First-principles data

| formula | symmetry | system | theory | ρλ along the a axis at constant λ [×10⁻¹⁶ Ω m²] | ρλ along the c axis at constant λ [×10⁻¹⁶ Ω m²] | ρ·λ (constant-MFP model, with ρ taken as 3/Tr σ) [×10⁻¹⁶ Ω m²] |
|---|---|---|---|---|---|---|
| Cu2SrAs2 | #139 | r2SCAN structure | LAK | 18.6 | 25.1 | 20.3 |